Relaxed structures from a DFT study of atomic H adsorbed on Ru(10-15) precovered with 1.8 (Cp) per nm²

They can include metastable forms and reference structures, such as a clean host or a free molecule. Learned potentials proposed many of the starting structures, and made any amorphous part.

A slab (C15H16Ru100), relaxed in rev-vdW-DF2 with the first 50 atoms held:
131
Lattice="14.2115 0 0 -6.4626 11.9131 0 0 0 22.5" pbc="T T F"
Ru 7.378 0.919 6
Ru 6.086 3.301 6
Ru 4.793 5.684 6
Ru 3.501 8.067 6
Ru 2.208 10.449 6
Ru 0.273 0.148 6.134
Ru -1.02 2.53 6.134
Ru -2.312 4.913 6.134
Ru -3.605 7.296 6.134
Ru -4.897 9.678 6.134
Ru 4.793 1.058 6.804
Ru 3.501 3.441 6.804
Ru 2.208 5.824 6.804
Ru 0.916 8.206 6.804
Ru -0.377 10.589 6.804
Ru 11.899 0.287 6.937
Ru 10.607 2.67 6.937
Ru 9.314 5.053 6.937
Ru 8.022 7.435 6.937
Ru 6.729 9.818 6.937
Ru 2.208 1.198 7.607
Ru 0.916 3.581 7.607
Ru -0.377 5.963 7.607
Ru -1.669 8.346 7.607
Ru -2.962 10.729 7.607
Ru 9.314 0.427 7.741
Ru 8.022 2.81 7.741
Ru 6.729 5.192 7.741
Ru 5.437 7.575 7.741
Ru 4.144 9.957 7.741
Ru -0.377 1.338 8.411
Ru -1.669 3.72 8.411
Ru -2.962 6.103 8.411
Ru -4.254 8.485 8.411
Ru -5.547 10.868 8.411
Ru 6.729 0.567 8.544
Ru 5.437 2.949 8.544
Ru 4.144 5.332 8.544
Ru 2.852 7.714 8.544
Ru 1.559 10.097 8.544
Ru 11.25 1.477 9.214
Ru 9.957 3.86 9.214
Ru 8.665 6.242 9.214
Ru 7.372 8.625 9.214
Ru 6.08 11.008 9.214
Ru 4.144 0.706 9.348
Ru 2.852 3.089 9.348
Ru 1.559 5.471 9.348
Ru 0.267 7.854 9.348
Ru -1.026 10.237 9.348
Ru 8.669 1.62 10.006
Ru 7.376 4.003 10.024
Ru 6.089 6.384 10.011
Ru 4.793 8.771 10.005
Ru 3.503 11.152 10.003
Ru 1.563 0.85 10.13
Ru 0.272 3.226 10.129
Ru -1.01 5.616 10.121
Ru -2.303 7.995 10.128
Ru -3.599 10.377 10.114
Ru 6.082 1.756 10.787
Ru 4.787 4.147 10.777
Ru 3.494 6.526 10.797
Ru 2.208 8.911 10.797
Ru 0.915 11.291 10.791
Ru 11.886 3.372 10.935
Ru 10.589 5.739 10.945
Ru 9.296 8.137 10.947
Ru 8.015 10.514 10.926
Ru 13.172 0.981 10.956
Ru 3.452 1.869 11.609
Ru 2.175 4.257 11.63
Ru 0.902 6.651 11.648
Ru -0.403 9.044 11.643
Ru -1.694 11.413 11.643
Ru 10.586 1.112 11.716
Ru 9.291 3.5 11.703
Ru 8.015 5.891 11.716
Ru 6.702 8.253 11.72
Ru 5.401 10.649 11.711
Ru 0.882 2.008 12.336
Ru -0.382 4.417 12.317
Ru -1.712 6.794 12.328
Ru -2.973 9.147 12.328
Ru -4.259 11.56 12.314
Ru 7.998 1.217 12.458
Ru 5.385 6.035 12.454
Ru 4.113 8.403 12.487
Ru 2.805 10.782 12.468
Ru 6.71 3.648 12.555
Ru 11.32 4.588 13.142
Ru 10.014 6.974 13.082
Ru 7.427 11.663 13.124
Ru 5.445 1.397 13.25
Ru 12.604 2.234 13.16
Ru 4.12 3.793 13.234
Ru 2.894 6.177 13.233
Ru 1.586 8.615 13.24
Ru 8.719 9.342 13.153
Ru 0.324 10.944 13.222
H 3.091 7.838 14.083
C 7.195 3.177 14.737
C 6.464 4.403 14.746
H 8.276 3.123 14.842
H 6.927 5.388 14.839
H 6.478 8.531 14.985
C 7.239 9.308 15
C 6.939 10.738 15.05
C 6.282 2.079 15.11
C -1.04 3.345 15.133
C 5.069 4.122 15.121
C -1.869 4.561 15.135
H 10.075 2.069 15.219
C 10.958 2.704 15.186
C 10.963 4.145 15.233
C -4.965 10.398 15.204
C -6.011 11.431 15.181
C 12.299 2.212 15.294
C 4.967 2.678 15.277
H 0.028 3.351 15.348
C 8.627 9.11 15.298
H 5.948 11.107 15.323
H -1.481 5.54 15.414
H -3.915 10.599 15.412
H 0.606 0.51 15.609
H 10.125 4.751 15.58
H 9.097 8.188 15.642
H 6.622 1.216 15.687
H 12.568 1.236 15.689
H 4.472 4.831 15.7
H 4.143 2.189 15.797

A slab (C15H16Ru100), relaxed in rev-vdW-DF2 with the first 50 atoms held:
131
Lattice="14.2115 0 0 -6.4626 11.9131 0 0 0 22.5" pbc="T T F"
Ru 7.378 0.919 6
Ru 6.086 3.301 6
Ru 4.793 5.684 6
Ru 3.501 8.067 6
Ru 2.208 10.449 6
Ru 0.273 0.148 6.134
Ru -1.02 2.53 6.134
Ru -2.312 4.913 6.134
Ru -3.605 7.296 6.134
Ru -4.897 9.678 6.134
Ru 4.793 1.058 6.804
Ru 3.501 3.441 6.804
Ru 2.208 5.824 6.804
Ru 0.916 8.206 6.804
Ru -0.377 10.589 6.804
Ru 11.899 0.287 6.937
Ru 10.607 2.67 6.937
Ru 9.314 5.053 6.937
Ru 8.022 7.435 6.937
Ru 6.729 9.818 6.937
Ru 2.208 1.198 7.607
Ru 0.916 3.581 7.607
Ru -0.377 5.963 7.607
Ru -1.669 8.346 7.607
Ru -2.962 10.729 7.607
Ru 9.314 0.427 7.741
Ru 8.022 2.81 7.741
Ru 6.729 5.192 7.741
Ru 5.437 7.575 7.741
Ru 4.144 9.957 7.741
Ru -0.377 1.338 8.411
Ru -1.669 3.72 8.411
Ru -2.962 6.103 8.411
Ru -4.254 8.485 8.411
Ru -5.547 10.868 8.411
Ru 6.729 0.567 8.544
Ru 5.437 2.949 8.544
Ru 4.144 5.332 8.544
Ru 2.852 7.714 8.544
Ru 1.559 10.097 8.544
Ru 11.25 1.477 9.214
Ru 9.957 3.86 9.214
Ru 8.665 6.242 9.214
Ru 7.372 8.625 9.214
Ru 6.08 11.008 9.214
Ru 4.144 0.706 9.348
Ru 2.852 3.089 9.348
Ru 1.559 5.471 9.348
Ru 0.267 7.854 9.348
Ru -1.026 10.237 9.348
Ru 8.663 1.618 10.017
Ru 7.378 4.002 10.008
Ru 6.085 6.388 9.999
Ru 4.795 8.77 10.008
Ru 3.502 11.151 10.009
Ru 1.573 0.849 10.13
Ru 0.273 3.236 10.117
Ru -1.015 5.617 10.137
Ru -2.309 7.992 10.13
Ru -3.609 10.382 10.113
Ru 6.08 1.761 10.785
Ru 4.787 4.142 10.792
Ru 3.499 6.524 10.798
Ru 2.206 8.905 10.795
Ru 0.91 11.287 10.784
Ru 13.172 0.973 10.919
Ru 11.878 3.356 10.906
Ru 10.582 5.749 10.934
Ru 9.304 8.132 10.933
Ru 8.007 10.498 10.951
Ru 3.471 1.887 11.638
Ru 2.187 4.27 11.647
Ru 0.898 6.652 11.65
Ru -0.416 9.032 11.635
Ru -1.723 11.406 11.614
Ru 10.579 1.119 11.728
Ru 9.291 3.5 11.721
Ru 7.994 5.874 11.713
Ru 6.699 8.262 11.712
Ru 5.41 10.646 11.738
Ru 0.898 1.994 12.311
Ru -1.717 6.807 12.324
Ru -2.973 9.189 12.311
Ru -4.306 11.564 12.332
Ru -0.42 4.397 12.429
Ru 6.678 3.659 12.457
Ru 5.398 6 12.468
Ru 4.12 8.406 12.483
Ru 2.828 10.756 12.455
Ru 8.009 1.261 12.561
Ru 12.529 2.144 13.096
Ru 11.228 4.547 13.102
Ru 9.992 7.011 13.132
Ru 7.409 11.742 13.074
Ru 5.426 1.418 13.246
Ru 4.178 3.837 13.222
Ru 2.932 6.17 13.242
Ru 1.584 8.578 13.23
Ru 8.714 9.354 13.158
Ru 0.27 10.92 13.243
H 3.083 7.847 14.088
C 8.514 0.722 14.746
C 0.013 3.744 14.686
C -0.672 4.991 14.69
H 9.596 0.615 14.839
C 7.829 1.974 14.751
H 8.325 2.942 14.845
H 1.096 3.637 14.765
H -0.179 5.959 14.793
C -0.942 2.678 15.027
C -2.088 4.752 15.026
H 6.99 7.432 15.001
C 6.421 1.743 15.12
C 9.2 7.007 15.142
C 8.004 7.826 15.053
C 1.097 11.572 15.112
C 11.971 3.31 15.171
C -3.891 7.918 15.177
C -4.436 9.284 15.199
C 6.266 0.305 15.276
C 8.343 9.197 15.278
H 9.188 5.971 15.482
H -2.886 7.689 15.529
H -3.847 10.165 15.452
H -0.641 1.783 15.577
H -2.663 5.461 15.625
H 7.653 9.976 15.603
H 5.851 2.472 15.7
H 11.122 2.843 15.669
H 1.405 10.695 15.686
H -1.036 11.758 15.798

A slab (C15H16Ru100), relaxed in rev-vdW-DF2 with the first 50 atoms held:
131
Lattice="14.2115 0 0 -6.4626 11.9131 0 0 0 22.5" pbc="T T F"
Ru 7.378 0.919 6
Ru 6.086 3.301 6
Ru 4.793 5.684 6
Ru 3.501 8.067 6
Ru 2.208 10.449 6
Ru 0.273 0.148 6.134
Ru -1.02 2.53 6.134
Ru -2.312 4.913 6.134
Ru -3.605 7.296 6.134
Ru -4.897 9.678 6.134
Ru 4.793 1.058 6.804
Ru 3.501 3.441 6.804
Ru 2.208 5.824 6.804
Ru 0.916 8.206 6.804
Ru -0.377 10.589 6.804
Ru 11.899 0.287 6.937
Ru 10.607 2.67 6.937
Ru 9.314 5.053 6.937
Ru 8.022 7.435 6.937
Ru 6.729 9.818 6.937
Ru 2.208 1.198 7.607
Ru 0.916 3.581 7.607
Ru -0.377 5.963 7.607
Ru -1.669 8.346 7.607
Ru -2.962 10.729 7.607
Ru 9.314 0.427 7.741
Ru 8.022 2.81 7.741
Ru 6.729 5.192 7.741
Ru 5.437 7.575 7.741
Ru 4.144 9.957 7.741
Ru -0.377 1.338 8.411
Ru -1.669 3.72 8.411
Ru -2.962 6.103 8.411
Ru -4.254 8.485 8.411
Ru -5.547 10.868 8.411
Ru 6.729 0.567 8.544
Ru 5.437 2.949 8.544
Ru 4.144 5.332 8.544
Ru 2.852 7.714 8.544
Ru 1.559 10.097 8.544
Ru 11.25 1.477 9.214
Ru 9.957 3.86 9.214
Ru 8.665 6.242 9.214
Ru 7.372 8.625 9.214
Ru 6.08 11.008 9.214
Ru 4.144 0.706 9.348
Ru 2.852 3.089 9.348
Ru 1.559 5.471 9.348
Ru 0.267 7.854 9.348
Ru -1.026 10.237 9.348
Ru 8.668 1.619 10.018
Ru 7.378 4.001 10.007
Ru 6.085 6.388 10
Ru 4.792 8.768 10.013
Ru 3.503 11.151 10.01
Ru 1.574 0.848 10.129
Ru 0.276 3.237 10.116
Ru -1.016 5.622 10.126
Ru -2.309 7.998 10.133
Ru -3.609 10.381 10.114
Ru 6.081 1.762 10.785
Ru 4.789 4.144 10.789
Ru 3.496 6.523 10.788
Ru 2.202 8.902 10.786
Ru 0.911 11.287 10.781
Ru 13.169 0.975 10.928
Ru 11.89 3.358 10.915
Ru 10.583 5.753 10.936
Ru 9.307 8.136 10.927
Ru 8.007 10.501 10.951
Ru 3.476 1.886 11.637
Ru 0.897 6.66 11.643
Ru -0.41 9.034 11.636
Ru -1.723 11.407 11.614
Ru 10.582 1.122 11.72
Ru 9.296 3.5 11.716
Ru 2.193 4.271 11.654
Ru 7.995 5.873 11.71
Ru 6.696 8.263 11.717
Ru 5.411 10.647 11.735
Ru 0.896 1.989 12.316
Ru -1.73 6.813 12.332
Ru -2.97 9.188 12.317
Ru -4.306 11.571 12.333
Ru -0.392 4.389 12.369
Ru 6.678 3.662 12.455
Ru 5.385 6.006 12.47
Ru 4.111 8.399 12.469
Ru 2.829 10.74 12.457
Ru 8.012 1.264 12.554
Ru 12.576 2.197 13.124
Ru 11.298 4.579 13.108
Ru 9.952 7.014 13.128
Ru 7.411 11.742 13.079
Ru 5.431 1.42 13.246
Ru 4.178 3.839 13.22
Ru 8.708 9.355 13.156
Ru 0.274 10.925 13.241
Ru 2.932 6.171 13.26
Ru 1.584 8.586 13.252
H 2.314 7.419 14.415
C -0.325 4.318 14.6
C 8.518 0.722 14.742
C 7.845 1.981 14.744
H 9.599 0.606 14.83
H 8.352 2.942 14.836
H 0.667 4.719 14.83
C -1.531 5.12 14.848
H 6.806 7.727 14.929
C -0.687 2.928 14.967
H -1.481 6.195 15.035
C 7.857 8.002 14.986
C 6.435 1.763 15.114
C 8.954 7.042 15.067
C 1.092 11.582 15.11
C -4.041 7.808 15.197
C -4.428 9.227 15.229
C 6.266 0.326 15.274
H 0.048 2.206 15.326
C 12.129 2.896 15.291
C 11.605 4.258 15.256
C 8.353 9.312 15.285
H 8.802 6.002 15.357
H -3.744 10.037 15.477
H -3.106 7.453 15.63
H 7.76 10.165 15.616
H 5.872 2.499 15.693
H 1.392 10.703 15.687
H 11.616 2.072 15.788
H 10.71 4.575 15.795
H -1.039 11.789 15.799

A slab (C15H16Ru100), relaxed in rev-vdW-DF2 with the first 50 atoms held:
131
Lattice="14.2115 0 0 -6.4626 11.9131 0 0 0 22.5" pbc="T T F"
Ru 7.378 0.919 6
Ru 6.086 3.301 6
Ru 4.793 5.684 6
Ru 3.501 8.067 6
Ru 2.208 10.449 6
Ru 0.273 0.148 6.134
Ru -1.02 2.53 6.134
Ru -2.312 4.913 6.134
Ru -3.605 7.296 6.134
Ru -4.897 9.678 6.134
Ru 4.793 1.058 6.804
Ru 3.501 3.441 6.804
Ru 2.208 5.824 6.804
Ru 0.916 8.206 6.804
Ru -0.377 10.589 6.804
Ru 11.899 0.287 6.937
Ru 10.607 2.67 6.937
Ru 9.314 5.053 6.937
Ru 8.022 7.435 6.937
Ru 6.729 9.818 6.937
Ru 2.208 1.198 7.607
Ru 0.916 3.581 7.607
Ru -0.377 5.963 7.607
Ru -1.669 8.346 7.607
Ru -2.962 10.729 7.607
Ru 9.314 0.427 7.741
Ru 8.022 2.81 7.741
Ru 6.729 5.192 7.741
Ru 5.437 7.575 7.741
Ru 4.144 9.957 7.741
Ru -0.377 1.338 8.411
Ru -1.669 3.72 8.411
Ru -2.962 6.103 8.411
Ru -4.254 8.485 8.411
Ru -5.547 10.868 8.411
Ru 6.729 0.567 8.544
Ru 5.437 2.949 8.544
Ru 4.144 5.332 8.544
Ru 2.852 7.714 8.544
Ru 1.559 10.097 8.544
Ru 11.25 1.477 9.214
Ru 9.957 3.86 9.214
Ru 8.665 6.242 9.214
Ru 7.372 8.625 9.214
Ru 6.08 11.008 9.214
Ru 4.144 0.706 9.348
Ru 2.852 3.089 9.348
Ru 1.559 5.471 9.348
Ru 0.267 7.854 9.348
Ru -1.026 10.237 9.348
Ru 8.669 1.619 10.006
Ru 7.377 4.003 10.025
Ru 6.09 6.383 10.007
Ru 4.792 8.77 10.002
Ru 3.503 11.15 10.002
Ru 1.566 0.849 10.131
Ru 0.269 3.228 10.129
Ru -1.008 5.61 10.124
Ru -2.306 8.001 10.127
Ru -3.601 10.375 10.114
Ru 6.081 1.753 10.786
Ru 4.786 4.144 10.78
Ru 3.495 6.525 10.796
Ru 2.206 8.907 10.797
Ru 0.915 11.29 10.791
Ru 13.172 0.97 10.932
Ru 11.872 3.366 10.909
Ru 10.583 5.744 10.922
Ru 8.01 10.512 10.933
Ru 9.294 8.137 10.95
Ru 3.447 1.873 11.61
Ru 2.169 4.269 11.636
Ru 0.907 6.646 11.647
Ru -0.405 9.041 11.646
Ru -1.696 11.413 11.645
Ru 10.576 1.114 11.739
Ru 9.294 3.49 11.73
Ru 8.008 5.894 11.722
Ru 6.699 8.251 11.715
Ru 5.402 10.647 11.713
Ru 0.889 1.998 12.32
Ru -1.71 6.819 12.307
Ru -2.986 9.149 12.332
Ru -4.26 11.558 12.312
Ru -0.423 4.399 12.432
Ru 7.996 1.219 12.46
Ru 5.391 6.035 12.451
Ru 4.118 8.406 12.484
Ru 2.805 10.781 12.468
Ru 6.718 3.64 12.556
Ru 12.504 2.162 13.097
Ru 11.226 4.581 13.106
Ru 10.02 6.962 13.075
Ru 7.445 11.693 13.129
Ru 5.439 1.392 13.247
Ru 4.128 3.801 13.238
Ru 2.911 6.183 13.235
Ru 1.587 8.612 13.239
Ru 8.719 9.347 13.159
Ru 0.321 10.94 13.223
H 3.094 7.847 14.085
C 7.225 3.112 14.741
C -0.052 3.756 14.697
C 6.527 4.358 14.743
C -0.642 5.051 14.676
H 8.308 3.021 14.837
H 1.02 3.573 14.785
H 7.016 5.328 14.841
H -0.082 5.982 14.766
C -1.084 2.765 15.041
C -2.07 4.919 15.017
H 6.236 8.882 15.017
C 6.281 2.041 15.112
C 5.121 4.114 15.112
C 7.098 9.546 15.054
C 7.009 10.996 15.128
C 11.878 3.502 15.178
C -4.954 10.319 15.19
C -5.845 11.49 15.167
C 4.981 2.673 15.273
C 8.449 9.136 15.29
H -3.893 10.372 15.428
H 0.937 0.554 15.53
H 6.109 11.518 15.455
H -0.86 1.88 15.639
H -2.61 5.699 15.559
H 8.769 8.151 15.629
H 6.598 1.169 15.689
H 10.997 3.096 15.672
H 4.547 4.837 15.696
H 4.148 2.207 15.799
